Calculated properties

[r2SCAN+rVV10] tetragonal Bi₂OS₂(001) grown on tetragonal Ba₂SnO₄(001): W_sep = 0.737 J m-2, d_min (film–substrate) = 2.94 Å, interface dipole = 1.90 eV
[r2SCAN+rVV10 with HSE06 band edges] HfO₂(010) (Pbca) on tetragonal Ca₃BN₃(110): valence-band offset (HfO₂ minus Ca₃BN₃) = -2.51 eV, conduction-band offset (HfO₂ minus Ca₃BN₃) = 2.20 eV
[DFT (r2SCAN)] Sr contact to InAlAs₂(001): interfacial energy = -2.90 J m-2
[r2SCAN+rVV10 with HSE06 band edges] hexagonal MoS₂(0001) on rhombohedral Ba₂BiSbO₆(0001): valence-band offset (MoS₂ minus Ba₂BiSbO₆) = -0.597 eV, conduction-band offset (MoS₂ minus Ba₂BiSbO₆) = -1.85 eV
[r2SCAN+rVV10 with HSE06 band edges] F-43m SiGe(110) on F-43m GaAs(110): valence-band offset (SiGe minus GaAs) = 0.217 eV, conduction-band offset (SiGe minus GaAs) = -0.0811 eV
[r2SCAN+rVV10] Ni(111) on a corundum-structured Al₂O₃(01−12) substrate (remark: this method failed a lab check: a work of adhesion's change between two substrates): W_sep = 1.58 J m-2, work of adhesion Wad (at most 2γ_metal) = 1.58 J m-2, Young contact angle θY = 111 deg [experimental value: Ni on Al2O3: work of adhesion 0.645 J/m² (solid metal)]
[r2SCAN+rVV10] cubic CaF₂(111) grown on monoclinic Lu₂Si₂O₇(110): W_sep = 1.26 J m-2, d_min (film–substrate) = 2.13 Å, interface dipole = -0.769 eV
[r2SCAN+rVV10 with HSE06 band edges] P-3m1 MgI2(0001) on R-3m NaYS2(0001): valence-band offset (MgI₂ minus NaYS₂) = -2.37 eV, conduction-band offset (MgI₂ minus NaYS₂) = -1.41 eV
[r2SCAN+rVV10] cubic K₂Se(110) grown on cubic ErAuSn(110), coincidence cell 2: W_sep = 0.882 J m-2, d_min (film–substrate) = 2.82 Å, interface dipole = -2.51 eV
[r2SCAN+rVV10] MnBi₂Se₄ in bilayer form: perpendicular interlayer spring constant per unit area (k⊥) = 36.6 GPa/nm, shear stiffness Ks = 15.2 GPa/nm, interlayer gap measured between outermost atom centers = 2.89 Å
[r2SCAN+rVV10] rhombohedral Ge₄As₂Te₇(0001) grown on orthorhombic KCuO₂(010): W_sep = 0.172 J m-2, d_min (film–substrate) = 3.38 Å, interface dipole = 1.38 eV
[r2SCAN+rVV10 with HSE06 band edges] Cmcm KCuO2(110) on F-43m SiC(111)B: valence-band offset (KCuO₂ minus SiC) = -1.66 eV, conduction-band offset (KCuO₂ minus SiC) = -0.944 eV
[r2SCAN+rVV10] tetragonal La₂BiO₂(101) grown on rhombohedral RbLaO₂(10-14), coincidence cell 2: d_min (film–substrate) = 2.38 Å, interface dipole = 1.79 eV
[a dielectric-dependent hybrid+SOC] β-AlGaO₃/β-Ga₁.₂₅Al₀.₇₅O₃ heterojunction (substrate: β-AlGaO₃(010)) (remark: this method failed a lab check: barrier for holes): valence-band offset (β-AlGaO3 minus β-Ga1.25Al0.75O3) = -0.0223 eV
[r2SCAN+rVV10] cubic HfN(100) grown on tetragonal K₂UO₄(001) (remark: this method failed a lab check: work of separation): W_sep = 1.84 J m-2
[r2SCAN+rVV10] cubic HfIr₃(110) grown on rhombohedral NaScO₂(10-14), coincidence cell 2 (remark: this method failed a lab check: work of separation): W_sep = 1.22 J m-2
[r2SCAN+rVV10] bilayer FeBr2: work of separation W_sep = 0.215 J m-2, shear stiffness Ks = 10.3 GPa/nm, interlayer gap measured between outermost atom centers = 3.26 Å
[r2SCAN+rVV10] orthorhombic Rb₂PtS₂(001) grown on cubic In₂O₃(100): d_min (film–substrate) = 2.37 Å
[r2SCAN+rVV10] cubic MgRh₂O₄(100) grown on cubic Si(100): W_sep = 4.33 J m-2, d_min (film–substrate) = 1.60 Å, interface dipole = 0.700 eV
[r2SCAN+rVV10 with HSE06 band edges] Bi₂Te₂Se/BiBrTe vdW heterojunction: conduction-band offset (Bi₂Te₂Se minus BiBrTe) = -0.457 eV
[r2SCAN+rVV10] cubic ScAl₃(110) grown on hexagonal YCuO₂(11-20): d_min (film–substrate) = 1.99 Å, interface dipole = 1.62 eV
[DFT (r2SCAN)] orthorhombic Ba₂SiO₄ in Pnma: shear modulus μ = 38 GPa, E = 98 GPa
[r2SCAN+rVV10] cubic Mo(100) grown on tetragonal SrTiN₂(001) (remark: this method failed a lab check: work of separation): W_sep = 1.57 J m-2
[r2SCAN+rVV10 with HSE06 band edges] hexagonal Mg(0001)/trigonal MgO₂H₂(0001) interface (remark: this method failed a lab check: a barrier's change between two metals on one substrate): Schottky barrier Φn = 4.33 eV, Schottky barrier Φp = 2.21 eV [experimental value: Mg on Mg(OH)2: Schottky barrier for electrons 2.15 eV (passive film grown on the metal, in electrolyte, internal photoemission)]